First-principles data

* adsorbate-free buckled-dimer Si(100)-p(2×2) surface, one impact of a neutral 50 eV Ar atom, θ$_i$ = 0° from the normal, aim point 0.1 Å off the topmost Si, impact parameter b = 0.10 Å (top Si) and 1.82 Å (Si, 1.4 Å deep), T$_{slab}$ = 0 K, depth = 0 at the topmost host atom, positive downward: r2SCAN molecular dynamics (remark: one trajectory, not a mean) gain in potential energy (at 33.1 fs) 4.93 eV, gain in potential energy (at 65.4 fs) 15.38 eV, gain in potential energy (at 148.3 fs) 24.97 eV, gain in potential energy (at 226.3 fs) 20.42 eV, gain in potential energy (at 283.3 fs) 17.65 eV, gain in potential energy (at 337.3 fs) 17.21 eV